- Ni4PdPt3 (I4/mmm): r²SCAN+rVV10 density of states within about 0.2 eV of the Fermi level 0.997 states/eV per atom, spin polarisation near the Fermi level -63.60 %, largest spin moment on one atom 0.943 μB
- Ge$_2$C$_3$ (C2/m), cell parameters taken from Si$_2$C$_3$: WC calculated band gap 0.35 eV